DFT results

LaMnCoSi2 (I-4m2), (001) surface, ending in half a plane of La over Si by r²SCAN -> m_loc of the uppermost Mn sites 3.15 μB, m_loc of the uppermost Co sites 1.39 μB